Calculated properties

r2SCAN+rVV10 run on Y2Se3 (Immm) finished: cell volume per atom = 29 Å3/atom